{"compound": "galenobismutite (PbBi₂S₄)", "method": "r²SCAN+rVV10", "highest phonon frequency [cm-1]": 299, "highest longitudinal phonon frequency at gamma [cm-1]": 299, "mean phonon frequency [cm-1]": 140, "Debye temperature of the mean phonon frequency [K]": 268, "widest phonon gap [cm-1]": 0, "zero point energy [meV/atom]": 26.0}
{"compound": "rhombohedral magnesium zirconate", "space_group": "R3̄", "method": "r²SCAN", "highest phonon frequency [cm-1]": 738, "highest longitudinal phonon frequency at gamma [cm-1]": 738, "mean phonon frequency [cm-1]": 367, "Debye temperature of the mean phonon frequency [K]": 704, "widest phonon gap [cm-1]": 0, "zero point energy [meV/atom]": 68.3}
{"compound": "orthorhombic SrNiC₂", "space_group": "Amm2", "method": "r²SCAN", "remark": "may be too low, without LO-TO splitting", "highest phonon frequency [cm-1]": 1519}
{"compound": "orthorhombic SrThBr₆", "space_group": "Pmma", "method": "r²SCAN+rVV10", "highest phonon frequency [cm-1]": 188, "highest longitudinal phonon frequency at gamma [cm-1]": 188, "mean phonon frequency [cm-1]": 108, "Debye temperature of the mean phonon frequency [K]": 206, "widest phonon gap [cm-1]": 0, "zero point energy [meV/atom]": 20.0}
{"compound": "orthorhombic yttrium sulfide", "space_group": "Pnma", "method": "r²SCAN", "highest phonon frequency [cm-1]": 343, "mean phonon frequency [cm-1]": 200, "Debye temperature of the mean phonon frequency [K]": 385, "widest phonon gap [cm-1]": 0, "zero point energy [meV/atom]": 37.3, "isochoric specific heat at 298 K [J/(g K)]": 0.418}
{"compound": "monoclinic CsC₄O₂N₂H₃S", "space_group": "C2/m", "method": "r²SCAN", "highest phonon frequency [cm-1]": 3214, "mean phonon frequency [cm-1]": 883, "Debye temperature of the mean phonon frequency [K]": 1695, "widest phonon gap [cm-1]": 1366, "zero point energy [meV/atom]": 164.3, "isochoric specific heat at 298 K [J/(g K)]": 0.559}
{"compound": "monoclinic Ba₂CaAg₂S₄", "space_group": "C2/m", "method": "r²SCAN+rVV10", "highest phonon frequency [cm-1]": 293, "highest longitudinal phonon frequency at gamma [cm-1]": 290, "mean phonon frequency [cm-1]": 147, "Debye temperature of the mean phonon frequency [K]": 282, "widest phonon gap [cm-1]": 0, "zero point energy [meV/atom]": 27.3}
{"compound": "MgPd3O6", "space_group": "Cmmm", "method": "r²SCAN", "highest phonon frequency [cm-1]": 747, "highest longitudinal phonon frequency at gamma [cm-1]": 731, "mean phonon frequency [cm-1]": 398, "Debye temperature of the mean phonon frequency [K]": 764, "widest phonon gap [cm-1]": 0, "zero point energy [meV/atom]": 74.1}
{"compound": "hexagonal Ba₂Zn₂Sb₂O", "space_group": "P6₃/mmc", "method": "r²SCAN+rVV10", "highest phonon frequency [cm-1]": 517, "highest longitudinal phonon frequency at gamma [cm-1]": 517, "mean phonon frequency [cm-1]": 145, "Debye temperature of the mean phonon frequency [K]": 279, "widest phonon gap [cm-1]": 109, "zero point energy [meV/atom]": 27.1}
{"compound": "hexagonal HfCuSn", "space_group": "P6₃mc", "method": "r²SCAN", "highest phonon frequency [cm-1]": 220, "mean phonon frequency [cm-1]": 131, "Debye temperature of the mean phonon frequency [K]": 252, "widest phonon gap [cm-1]": 8, "zero point energy [meV/atom]": 24.4, "isochoric specific heat at 298 K [J/(g K)]": 0.200}
{"compound": "trigonal MgRu₂O₆", "space_group": "P321", "method": "r²SCAN", "remark": "may be too low, without LO-TO splitting", "highest phonon frequency [cm-1]": 729}
{"compound": "half-Heusler GdNiBi", "method": "r²SCAN", "remark": "may be too low, without LO-TO splitting", "highest phonon frequency [cm-1]": 160}
{"compound": "trigonal BaPdWO₆", "space_group": "P312", "method": "r²SCAN", "highest phonon frequency [cm-1]": 771, "mean phonon frequency [cm-1]": 353, "Debye temperature of the mean phonon frequency [K]": 677, "widest phonon gap [cm-1]": 141, "zero point energy [meV/atom]": 65.7, "isochoric specific heat at 298 K [J/(g K)]": 0.326}
{"compound": "CoSbAsO6", "space_group": "P-31c", "method": "r²SCAN+U", "highest phonon frequency [cm-1]": 731, "mean phonon frequency [cm-1]": 416, "Debye temperature of the mean phonon frequency [K]": 798, "widest phonon gap [cm-1]": 19, "zero point energy [meV/atom]": 77.4, "isochoric specific heat at 298 K [J/(g K)]": 0.451}
{"compound": "tetragonal Ca₂Ge₇O₁₆", "space_group": "P4̄b2", "method": "r²SCAN", "highest phonon frequency [cm-1]": 884, "highest longitudinal phonon frequency at gamma [cm-1]": 882, "mean phonon frequency [cm-1]": 418, "Debye temperature of the mean phonon frequency [K]": 802, "widest phonon gap [cm-1]": 78, "zero point energy [meV/atom]": 77.7}
{"compound": "tetragonal ScSnNbO₆", "space_group": "P4₂nm", "method": "r²SCAN", "highest phonon frequency [cm-1]": 806, "mean phonon frequency [cm-1]": 373, "Debye temperature of the mean phonon frequency [K]": 715, "widest phonon gap [cm-1]": 18, "zero point energy [meV/atom]": 69.3, "isochoric specific heat at 298 K [J/(g K)]": 0.479}
{"compound": "monoclinic SnSe₃", "space_group": "P2₁/m", "method": "r²SCAN+rVV10", "remark": "may be too low, without LO-TO splitting", "highest phonon frequency [cm-1]": 343}
{"compound": "orthorhombic CaAu₂", "space_group": "Imma", "method": "r²SCAN", "highest phonon frequency [cm-1]": 209, "mean phonon frequency [cm-1]": 99, "Debye temperature of the mean phonon frequency [K]": 191, "widest phonon gap [cm-1]": 0, "zero point energy [meV/atom]": 18.5, "isochoric specific heat at 298 K [J/(g K)]": 0.168}
{"compound": "Ti₂AlN MAX phase", "experimental value": "Debye temperature 692 K (211 MAX phase, calorimetric)", "method": "r²SCAN", "highest phonon frequency [cm-1]": 618, "mean phonon frequency [cm-1]": 344, "Debye temperature of the mean phonon frequency [K]": 661, "widest phonon gap [cm-1]": 135, "zero point energy [meV/atom]": 64.1, "isochoric specific heat at 298 K [J/(g K)]": 0.574}
{"compound": "tetragonal Zr₂Pd₂InSb", "space_group": "I4̄2d", "method": "r²SCAN", "highest phonon frequency [cm-1]": 212, "highest longitudinal phonon frequency at gamma [cm-1]": 212, "mean phonon frequency [cm-1]": 150, "Debye temperature of the mean phonon frequency [K]": 287, "widest phonon gap [cm-1]": 0, "zero point energy [meV/atom]": 27.9}
{"compound": "orthorhombic SbN₂F₅", "space_group": "Immm", "method": "r²SCAN+rVV10", "highest phonon frequency [cm-1]": 2414}
{"compound": "trigonal AgMgGaF₆", "space_group": "P3̄1c", "method": "r²SCAN", "highest phonon frequency [cm-1]": 563, "mean phonon frequency [cm-1]": 281, "Debye temperature of the mean phonon frequency [K]": 539, "widest phonon gap [cm-1]": 17, "zero point energy [meV/atom]": 52.2, "isochoric specific heat at 298 K [J/(g K)]": 0.593}
{"compound": "monoclinic SiSeS", "space_group": "C2/m", "method": "r²SCAN+rVV10", "highest phonon frequency [cm-1]": 588, "highest longitudinal phonon frequency at gamma [cm-1]": 584}
{"compound": "monoclinic CsEuAsS₃", "space_group": "P2₁/c", "method": "r²SCAN+rVV10", "highest phonon frequency [cm-1]": 381, "highest longitudinal phonon frequency at gamma [cm-1]": 380, "mean phonon frequency [cm-1]": 154, "Debye temperature of the mean phonon frequency [K]": 295, "widest phonon gap [cm-1]": 68, "zero point energy [meV/atom]": 28.6}
{"compound": "glaserite-type Rb₃NaRu₂O₈", "method": "r²SCAN", "highest phonon frequency [cm-1]": 888, "highest longitudinal phonon frequency at gamma [cm-1]": 886}
{"compound": "trigonal Ba₃Ta₂MoO₉", "space_group": "P3̄m1", "method": "r²SCAN+U", "remark": "may be too low, without LO-TO splitting", "highest phonon frequency [cm-1]": 768}
{"compound": "hexagonal V₂GaC", "space_group": "P6₃/mmc", "method": "r²SCAN", "highest phonon frequency [cm-1]": 715, "mean phonon frequency [cm-1]": 344, "Debye temperature of the mean phonon frequency [K]": 659, "widest phonon gap [cm-1]": 269, "zero point energy [meV/atom]": 63.9, "isochoric specific heat at 298 K [J/(g K)]": 0.424}
{"compound": "monoclinic Sr₂CrNbO₆", "space_group": "C2/m", "method": "r²SCAN+U", "highest phonon frequency [cm-1]": 834, "mean phonon frequency [cm-1]": 334, "Debye temperature of the mean phonon frequency [K]": 641, "widest phonon gap [cm-1]": 107, "zero point energy [meV/atom]": 62.1, "isochoric specific heat at 298 K [J/(g K)]": 0.472}
{"compound": "tetragonal KCo₂Se₂", "space_group": "I4/mmm", "method": "r²SCAN", "highest phonon frequency [cm-1]": 252, "mean phonon frequency [cm-1]": 145, "Debye temperature of the mean phonon frequency [K]": 278, "widest phonon gap [cm-1]": 0, "zero point energy [meV/atom]": 27.0, "isochoric specific heat at 298 K [J/(g K)]": 0.378}
{"compound": "Ca3Lu4O9", "space_group": "R3", "method": "r²SCAN", "highest phonon frequency [cm-1]": 672, "highest longitudinal phonon frequency at gamma [cm-1]": 672, "mean phonon frequency [cm-1]": 293, "Debye temperature of the mean phonon frequency [K]": 562, "widest phonon gap [cm-1]": 32, "zero point energy [meV/atom]": 54.5}
{"compound": "hexagonal LaRhIn", "space_group": "P6̄2m", "method": "r²SCAN", "highest phonon frequency [cm-1]": 179, "mean phonon frequency [cm-1]": 96, "Debye temperature of the mean phonon frequency [K]": 184, "widest phonon gap [cm-1]": 11, "zero point energy [meV/atom]": 17.9, "isochoric specific heat at 298 K [J/(g K)]": 0.206}
{"compound": "orthorhombic Ti₃GeO₈", "space_group": "C222", "method": "r²SCAN", "highest phonon frequency [cm-1]": 851, "highest longitudinal phonon frequency at gamma [cm-1]": 851, "mean phonon frequency [cm-1]": 405, "Debye temperature of the mean phonon frequency [K]": 777, "widest phonon gap [cm-1]": 0, "zero point energy [meV/atom]": 75.3}